Calculated properties

DFT-r2SCAN gives Sn substituting for Ga, with H added, near the a-HfO2/a-InGaZnO4 interface (in the amorphous InGaZnO4, 2.9 Å away from interface 1) (remark: one site in one model; not checked against measurements) an E_bind (> 0 if bound) relative to interstitial H 5.8 Å into amorphous InGaZnO4, EF at VBM (a-InGaZnO4) of -0.31 eV, a binding energy versus interstitial H 5.8 Å into amorphous InGaZnO4, positive if bound, EF at the center of the a-InGaZnO4 band gap of -0.31 eV and an E_bind (> 0 if bound) relative to interstitial H 5.8 Å into amorphous InGaZnO4, EF at CBM (a-InGaZnO4) of -0.31 eV.